Simulation summary

r2SCAN+rVV10 run on K2NiF4-type Rb2CdCl4 finished: calculated band gap E_g = 3.82 eV